DFT results

compound, symmetry, functional, result
CsGaS₂-mC16, -, DFT (r2SCAN), ρ 3.50 g/cm^3; energy above the convex hull of competing phases 13 meV per atom; cohesive energy of the solid 3.59 eV per atom
Zr₂Ni₄Zn₃, "C2/m, monoclinic", DFT (r2SCAN), ρ 8.21 g/cm^3; energy above the convex hull of competing phases 22 meV per atom; cohesive energy of the solid 4.21 eV per atom; density of states at the Fermi level 0.60 per eV per atom
Zr2Cd3, I4/mmm, DFT (r2SCAN), ρ 8.07 g/cm^3; energy above the convex hull of competing phases 2 meV per atom; cohesive energy of the solid 3.06 eV per atom; density of states at the Fermi level 0.53 per eV per atom
Ca2CdS3, Fdd2, DFT (r2SCAN), ρ 2.75 g/cm^3; energy above the convex hull of competing phases 229 meV per atom; cohesive energy of the solid 4.03 eV per atom